compound  symmetry  system  theory  remark  result
SnAg5  R32  Pb_Ag (next to 10 Ag and 2 Sn), 1 out of 20  r²SCAN+SOC  doubtful: it includes the strain energy of another functional's geometry  substitution energy E_sub 0.51 eV
AlTa2C MAX phase  -  -  HSE06  -  average DOS within approximately ±0.2 eV of the Fermi level 0.276 states/eV per atom
dipotassium ditelluride(11-20) surface  P63/mmc  slab thickness = 8.3 Å  PBEsol  -  calculated Eg^dir 0.825 eV
Ge5Si3  P-4m2  v_Si (q = 0) (next to 2 Ge and 2 Si), simulation box of 32 atoms  r2SCAN  -  calculated energy gap between occupied and unoccupied states 0.000 eV
SnZn2Ag2(100) surface  P4/mbm  slab thickness = 11.8 Å  r2SCAN  doubtful  average DOS within approximately ±0.2 eV of the Fermi level 0.284 states/eV per atom
Ti4N  Cmmm  N_i (q = 0), simulation box of 30 atoms  HSE12s  -  average DOS within approximately ±0.4 eV of the Fermi level 0.481 states/eV per atom
GaZnNO  Pmc21  Zn_Ga (q = 0), 32-atom supercell, referenced to the pure elements  HSE06  doubtful: it includes the strain energy of another functional's geometry  ΔEf 3.18 eV
CdCs3H5  I4/mcm  Cu_Cd, 1 out of 4  r²SCAN+rVV10  doubtful: the run may have ended in a false, metastable or unconverged electronic or spin state  calculated widest gap in the density of states around EF 2.869 eV; calculated energy gap between occupied and unoccupied states 0.000 eV
M'-yttrium tantalate  P2/c  Sn_Ta, 1 out of 4  GAM  -  total magnetic moment per cell 1 μB; largest local spin magnetic moment μ_spin 0.246 μB
CuRh5Fe4(101) surface  P4/mmm  slab thickness = 5.8 Å  r²SCAN+rVV10  -  electron work function 4.15 eV
Cu4Pd4Mn(110) surface  I4/mmm  slab thickness = 11.1 Å  PBEsol  -  net magnetic moment μ 0.48 μ_B/atom
Ba2Zn2O2SeTe  P3m1  (11-20) surface, 8.4 Å film  HISS+SOC  -  VBM depth below vacuum 4.83 eV
MgV2Cl6  C2/m  sheet, 2 layers  HSE12  not the ground state  calculated energy band gap 4.90 eV
Sn4SiGe5  Cm  Si_Ge (q = 0) (site 3 of 5), 30-atom supercell, referenced to the pure elements  SevenNet-l3i5 (machine-learned potential)  -  ΔEf 0.29 eV
CsCl-type CoSi  Pm-3m  -  r²SCAN+rVV10  -  average DOS within approximately ±0.4 eV of the Fermi level 0.492 states/eV per atom; spin polarization near EF -64.19 %; largest local spin magnetic moment μ_spin 0.961 μB
AuTa5(100) surface  Cmmm  slab thickness = 3.4 Å  PBEsol  doubtful  average DOS within approximately ±0.2 eV of the Fermi level 1.285 states/eV per atom